{"compound": "monoclinic Ru8Bi2BaO24", "space_group": "Cm", "system": "scheme: MBD-FI, parts: layers", "method": "HSE06 without dispersion (on r²SCAN+rVV10's structures)", "E_exf (HSE06, no dispersion) [meV/Å^2]": -5.0}
{"compound": "triclinic LiHCO3", "space_group": "P-1", "system": "scheme: MBD-FI, parts: layers", "method": "HSE06 without dispersion (on r²SCAN+rVV10's structures)", "E_exf (HSE06, no dispersion) [meV/Å^2]": 46.9}
{"compound": "triclinic CuS4O13", "space_group": "P-1", "system": "scheme: MBD-FI, parts: layers", "method": "HSE06 without dispersion (on r²SCAN+U+rVV10's structures)", "E_exf (HSE06, no dispersion) [meV/Å^2]": -2.1}
{"compound": "trigonal Hf2GeTe2", "space_group": "P-3c1", "system": "scheme: MBD-FI, parts: layers", "method": "HSE06 without dispersion (on r²SCAN+D4's structures)", "E_exf (HSE06, no dispersion) [meV/Å^2]": 0.5}